Simulation summary

At the PBEsol level, tin telluride (SnTe3) (space group P4/nmm) shows a V/N of 31 Å³/atom.